Simulation summary

RbVN2 (Fd-3m) / PET-OMAD-S (machine-learned potential) / longitudinal speed of sound in a polycrystal 6.339 km/s / transverse speed of sound in a polycrystal 3.015 km/s / elastic Debye temperature 389.7 K
CrTiSi3C5 (No. 156) / PBEsol / net moment 0.20 μB/atom
CrB-type ScSi (Cmcm) / PBEsol / volume 17.6 Å³/atom
Ga6As5N (P31m) / SOGGA / longitudinal speed of sound in a polycrystal 5.080 km/s / transverse speed of sound in a polycrystal 2.869 km/s / elastic Debye temperature 349.5 K